Simulation summary

In2AlGaSe4 (indium aluminum gallium selenide) (space group P1, No. 1) (-0.8% biaxial strain parallel to (010)) was studied in PBEsol, where its computed direct band gap equals 0.738 eV.
Within HSE06+D3(BJ), C18H12Br4 (space group P-1, No. 2) is found to have a computed direct band gap of 2.083 eV and a directionally averaged hole effective mass (harmonic mean) of 0.592 m_0.
Cs2UO4 (cesium uranium oxide) (space group I4/mmm, No. 139) was studied in LDA+SOC, where its computed direct band gap equals 1.458 eV.
ordered Cd0.5Hg0.5S (space group R3m, No. 160) ((10-10) in-plane biaxial strain of +1.5%, no out-of-plane cell relaxation) was studied in mBEEF, where its computed direct band gap equals 0.579 eV.